At the PET-OMat-S (machine-learned potential) level, Bi3Sb5P6Se2 (Cm) shows a shear modulus (Hill average) of 17.06 GPa, a Young's modulus (Hill average) of 44.32 GPa, a highest zone-centre vibration of the computed cell of 273.0 cm⁻¹, an energy of mixing from Bi4P3Se and Sb4P3Se in the Pm structure of -0.142 meV/atom, a Poisson's ratio (Hill average) of 0.299 and a longitudinal speed of sound in a polycrystal of 3.083 km/s. At the SevenNet-l3i5 (machine-learned potential) level, Cu2Co5Ru (Immm) shows a shear modulus (Hill average) of 77.21 GPa, a Young's modulus (Hill average) of 208.3 GPa, a highest zone-centre vibration of the computed cell of 293.1 cm⁻¹, a Poisson's ratio (Hill average) of 0.349, a longitudinal speed of sound in a polycrystal of 5.915 km/s and a transverse speed of sound in a polycrystal of 2.847 km/s. According to hybrid DFT (HSE06), SrVAlS4 (P4/nbm) has a shear modulus (Hill average) of 18.43 GPa, a Young's modulus (Hill average) of 47.17 GPa, an elastic constant C11 of 55.86 GPa, an elastic constant C12 of 19.96 GPa, an elastic constant C13 of 17.49 GPa and an elastic constant C33 of 112.0 GPa. According to PET-MAD-S 1.6 (machine-learned potential), Rb2WClI3Br2 (Cm) has a shear modulus (Hill average) of 6.62 GPa, a Young's modulus (Hill average) of 16.77 GPa, a highest zone-centre vibration of the computed cell of 305.9 cm⁻¹, a Poisson's ratio (Hill average) of 0.266, a longitudinal speed of sound in a polycrystal of 2.084 km/s and a transverse speed of sound in a polycrystal of 1.178 km/s.